Task: estimate the RPBE against the same mixture relaxed again result for Cu2Ta4O11 (copper tantalum oxide) [C2/c, monoclinic] (compare: mixture).
Answer: RPBE energy relative to the mixture of competing phases 44 meV per atom